Simulation summary

* am-InGaZnO4, O atom (bonded to 2 In and 2 Zn; 3.18 Å from the defect) at an O vacancy (charge 0; the missing O was bonded to 1 In, 1 Ga and 2 Zn; nearest metals Ga at 1.5 Å, Zn at 1.7 Å, In at 2.3 Å, Zn at 2.6 Å and Zn at 3.3 Å): r²SCAN (remark: not checked against measurements; a learned potential made the glass; with the core hole its sign may differ) O 1s BE shift (initial state only) vs. mean O BE of the defect-free film 0.46 eV, O 1s binding energy shift without final-state effects, relative to the same atom in the absence of the defect 0.02 eV
* alpha-cristobalite SiO2 (101) surface, single silanol coverage 4.9 /nm², reaction O-Si(SiCl3)Cl2* + H2O → O-Si(SiCl3)Cl(OH)* + HCl (co-reactant's ligand exchange; following O-H* + Si2Cl6 → O-Si(SiCl3)Cl2* + HCl; the grafted Si is bonded to one O of the surface; SiCl3 = trichlorosilyl), 1.63 nm² cell: transition-state theory on ωB97M-V//r²SCAN+rVV10 (remark: r2SCAN+rVV10 missed its lab check on barriers) log10(rate/s⁻¹) per free site from the gas at 1 Torr, 100 °C 1.9, log10(rate/s⁻¹) per free site from the gas at 1 Torr, 200 °C 1.9, log10(rate/s⁻¹) per free site from the gas at 1 Torr, 300 °C 2.0, log10(rate/s⁻¹) per free site from the gas at 1 Torr, 400 °C 2.0, log10 of the surface reaction rate constant in s⁻¹, starting from the adsorbed state, at 100 °C 5.0, log10 of the surface reaction rate constant in s⁻¹, starting from the adsorbed state, at 200 °C 6.5
* W(110) surface reaction step WOCl4(s) + Si(CH3)3(s) → WOCl3(s) + SiCl(CH3)3(s), with (s) denoting an adsorbed surface species: r²SCAN+rVV10//rev-vdW-DF2 (remark: this method puts whole depositions too far uphill) ΔE_rxn (species adsorbed separately) 0.53 eV
* monoclinic (P21/c) Hf0.5Zr0.5O2 with Ga on 12.5% of the cation sites and compensating vacancies on 3.12% of the O sites, clamped to the polar phase's (111) plane at +2% biaxial strain, in its own lowest orientation, one quasi-random Hf14Zr14Ga4O62 cell: r²SCAN+rVV10 (remark: not checked against measurements) pseudocubic lattice parameter, shortest axis 4.917 Å, length of the middle pseudocubic axis 5.128 Å, longest edge of the pseudocubic cell 5.311 Å
* SiH(CH3)2(a) → Si(CH3)2(a) + H(a) on the Cu(111) facet: rev-vdW-DF2 (remark: not checked against measurements) ΔE_rxn (species adsorbed separately) 0.13 eV
* H⁺ fragment ion production via e⁻ + SiH(OH)3 → Si(OH)3 + H⁺ + 2e⁻ in the gas phase: r²SCAN-D4//ωB97X-D3(BJ) (remark: not checked against measurements) thermodynamic energy threshold E_thr at 0 K 17.49 eV
* electron-induced dipolar dissociation of gaseous SnH2(NH3) into H⁻ and SnH(NH3)⁺: B2GP-PLYP-D3(BJ)//ωB97X-D3(BJ) (remark: not checked against measurements) thermodynamic energy threshold E_thr at 0 K 8.21 eV
* B20 ruthenium monosilicide, chromium interstitial defect (Cr_i), with the pure elements as reservoirs: rev-vdW-DF2 with HSE06 band edges (remark: an unsure finite-size correction; a lower state may be missing; not checked against measurements) formation energy with the Fermi level at midgap 5.07 eV, lowest-formation-energy charge state at midgap 2 e
* 2H-WS2 in P63/mmc, Mg on W's site, in the growth that favours it most, with chemical potentials relative to the elements of -3.38 eV for Mg and -2.71 eV for W: r²SCAN+rVV10 with HSE06 band edges (remark: an unsure finite-size correction; not checked against measurements) charge-state -3 formation energy (EF at the VB maximum) 6.78 eV
* model native oxide of Cu: Cu2O(100), bridging OH coverage 5.6 per nm², reaction Hf(NMe2)4 → Hf(NMe2)3* + NMe2* (Hf(NMe2)4 = tetrakis(dimethylamido)hafnium) at a full inhibitor layer of butylphosphonic acid (bound by BuPO3H2 + OH* → PC4H10O3* + H2O; 5.6 per nm²), less one molecule per cell,, 1.43 nm² cell: r²SCAN+rVV10 (remark: not checked against measurements; from a constrained structure, not a true saddle; the reference layer relaxed to a lower form) transition-state energy relative to the separated reactants 6.64 eV, activation barrier relative to the adsorbed state 7.36 eV
* polar orthorhombic (Pca21) HfO2 with Al on 12.5% of the cation sites and compensating vacancies on 3.12% of the O sites, (001) film at +2% biaxial strain, one quasi-random Hf28Al4O62 cell: r²SCAN+rVV10 (remark: a more distorted form of the stress-free polar phase is lower) mass density 9.367 g cm⁻³, effective polar phonon frequency 269 1/cm
* a-In–Ga–Zn–O with cation ratio In:Ga:Zn = 1:3:2, O atom (bonded to 2 Ga and 1 Zn at 1.81 to 2.02 Å) (the higher in coupling of 2 such), defect-free, quenched sample 5: LAK on r²SCAN geometries (remark: such values missed their lab check; a learned potential made the glass) ¹⁷O quadrupolar coupling constant C_Q 5.16 MHz
* tetragonal (P42/nmc) Hf0.5Zr0.5O2 with Si on 12.5% of the cation sites, stress-free, one quasi-random Hf14Zr14Si4O64 cell: r²SCAN+rVV10 (remark: the tetragonal cell is distorted, and is tetragonal only on average) cell volume per cation 33.05 Å3
* alpha-gallium nitride, germanium replacing nitrogen (GeN), net spin 1 μB at charge +4 and 2 μB at charge +3, in a metastable form at charge +4: HISS (remark: it has rearranged away from the named sites; one charge is never the lowest (negative U); the same atoms are lower as another defect; the spin is unsure; a lower electronic state was found; one vibration describes it poorly; such barriers missed their lab check, and real ones can be far lower) hole capture barrier Eb (classical, CCD, initial charge state q = +3) 0.08 eV
* AbBcA BaCcB → AbBcA CbAaC sliding pathway of bilayer α-In2Se3 with its four-coordinate sides on the outside, at +2% biaxial strain, sites lettered from the bottom, anions in capitals: LDA (remark: not checked against measurements; the LDA lacks long-range dispersion) binding energy between the layers 12.20 meV Å⁻²
* dissociative attachment of a free electron to TiCl3(NSi2H6) (gas phase, products TiCl2(NSi2H6)⁻ and Cl): r²SCAN-D4//ωB97X-D3(BJ) (remark: not checked against measurements) thermodynamic energy threshold E_thr at 0 K 2.66 eV
* Sb in place of one Mo atom 2.1 Å below the Mo(110) surface: BEEF-vdW on rescaled rev-vdW-DF2 geometries (remark: the same calculation in rev-vdW-DF2 missed its lab check on pure metals) substitution energy of Sb for Mo (Sb referenced to gas-phase SbH3 minus 3/2 H2, Mo to solid Mo) -0.32 eV, segregation energy relative to the equivalent site 4.4 Å below the surface (negative if this site is favored) 0.26 eV
* gaseous TiCl3I⁺, doublet, cation of: trichloroiodotitanium: ωB97X-D3(BJ) zero-point vibrational energy 0.141 eV, lowest normal-mode frequency (harmonic) 50 1/cm, highest harmonic frequency ω_max 579 1/cm
* CHOH(ads) → COH(ads) + H(ads) on TiN(100) with mixed N/Ti termination: RPBE//rev-vdW-DF2 activation barrier relative to the adsorbed reactant 1.22 eV
* the gas-phase reaction Al(CH3CH(CH3)O)(N(CH3)2)2 → AlH(N(CH3)2)2 + CH3C(CH3)O: rev-vdW-DF2//PBE0-D3(BJ) (remark: the same calculation in ωB97M-V missed its lab check on main-group barriers; the saddle lies below the separated products) ΔH‡(298 K), single step 134.3 kJ/mol
* (0001)-oriented wurtzite Al0.67Sc0.33N between short-circuited silicon-terminated CoSi2(111) electrodes, 8 cation planes thick, ordered alloy with zigzag chains of the rarer cation, fluorite-type CoSi2 strained to fit the film, abrupt single-domain model, polarized from bottom to top, with one N moved from the film's outermost layer into the electrode at the bottom interface, one per 83 Å², neutral cell: r²SCAN+rVV10 (remark: not checked against measurements; an electrode reconstructed) distance from the moved N to the nearest Co (after relaxation) 2.06 Å
* bulk solid Ga(C6H15N)Br3 (C6H15N structure in SMILES: CCN(CC)CC), molecular crystal, space group Pna21, 4 formula units per primitive cell, hypothetical packing copied from the Al analogue, an ordered model of a disordered crystal: rev-vdW-DF2 ⟨Ga–Br⟩ 2.347 Å, ⟨Ga–N⟩ 2.070 Å, nearest Br–H distance between neighboring molecules 2.84 Å, nearest C–H distance between neighboring molecules 2.88 Å, closest approach of carbon atoms in different molecules 3.57 Å, nearest Ga–C distance between neighboring molecules 4.36 Å
* SiCl3I(ads) on Si-terminated MoSi2(112), tetragonal phase: RPBE//rev-vdW-DF2 (remark: the same calculation in rev-vdW-DF2 missed its lab check) energy of adsorption (negative = exothermic) 0.23 eV, formation energy relative to HCl(g), SiH4(g), HI(g) and H2(g) -2.38 eV
* ZnO in P63mc, wurtzite structure, in tension along [2-1-10], other stresses relaxed: r²SCAN ΔV/V0 at 1% tensile strain 0.3 %, ΔV/V0 at 2.5% tensile strain 0.6 %, ΔV/V0 at 5% tensile strain 0.9 %, ΔV/V0 at 7.5% tensile strain 1.1 %, ΔV/V0 at 10% tensile strain 1.0 %, ΔV/V0 at 12.5% tensile strain 0.6 %
* gas-phase reaction ZrCl3(OiPr) → ZrCl3(OH) + propene: CCSD(T)//PBE0-D3(BJ) (remark: not checked against measurements) reaction enthalpy at 298 K 81.0 kJ/mol
* Dy-doped wurtzite AlN with Dy on 16.7% of cation sites, stress-free, one quasi-random Al40Dy8N48 cell: r²SCAN+rVV10 mass density 4.617 g cm⁻³, effective IR-active phonon frequency for E ⊥ c 601 1/cm, effective polar phonon frequency along c 525 1/cm
* gas-phase dissociative electron attachment e⁻ + ZrMeF3 → ZrMeF2 + F⁻: B2GP-PLYP-D3(BJ)//ωB97X-D3(BJ) (remark: not checked against measurements) thermodynamic energy threshold E_thr at 0 K 3.50 eV
* a-In–Ga–Zn–O with cation ratio In:Ga:Zn = 5:1:6, O atom (neighbours In at 2.07 Å (which has 3 O), Zn at 2.08 Å (4 O), Zn at 2.12 Å (4 O), In at 2.22 Å (6 O); 3.11 Å from the defect) at an O vacancy (charge +1; the missing O was bonded to 1 In and 3 Zn; nearest metals In at 1.6 Å, Zn at 2.0 Å, Zn at 2.2 Å, Zn at 2.6 Å and Zn at 3.0 Å): LAK on r²SCAN geometries (remark: not checked against measurements; a learned potential made the glass; this form is never the stable one in HSE06) oxygen-17 isotropic hyperfine coupling (HFC) -50.3 MHz, oxygen-17 principal hyperfine parameter A of smallest magnitude -34.7 MHz, intermediate-magnitude ¹⁷O A-tensor principal component -35.3 MHz, principal value of A(¹⁷O) with the largest magnitude -81.0 MHz
* bare rutile TiO2(110), etch step PF3(g) → F (on 1 Ti) + PF2 (on 1 O and 1 Ti) (PF3 breaking its P-F bond), 1.15 nm² cell: HSE06-D3(BJ)//r²SCAN+rVV10 (remark: not checked against measurements; sensitive to the slab's thickness) Ea from the adsorbed state 0.94 eV, transition-state energy relative to the separated reactants 0.34 eV, backward reaction barrier 2.03 eV, overall barrier height, max(Ej − Ei) for state j after state i 0.94 eV
* (100)-oriented HfF4 surface, reaction Hf* + F* + HNMe2(g) → Hf(NMe2)* + HF(g) at a top Hf atom (originally bonded to 6 F), 1.52 nm² cell: r²SCAN+rVV10 (remark: not checked against measurements) ΔE of ligand uptake 0.68 eV
* amorphous In-Ga-Zn oxide (In:Ga:Zn = 3:1:2), In atom (bonded to 6 O; to 5 O without the defect; 3.77 Å from the defect) at interstitial H (charge +1; as a hydroxyl; nearest metals In at 2.6 Å, In at 2.7 Å, Ga at 2.9 Å, In at 3.0 Å and Ga at 3.1 Å): r²SCAN (remark: not checked against measurements; a learned potential made the glass; without the cell's charged background, about 0.2 eV higher per unit of positive charge; with the core hole its sign may differ) In 1s BE shift (initial state only) vs. mean In BE of the defect-free film 0.26 eV, In 1s binding energy shift without final-state effects, relative to the same atom in the absence of the defect -0.05 eV
* AlH(CH3)2F* → Al(CH3)2F* + H* on the Al-terminated RuAl(100) surface: optB88-vdW//rev-vdW-DF2 (remark: this method puts whole depositions too far uphill) ΔE_rxn (species adsorbed separately) 0.27 eV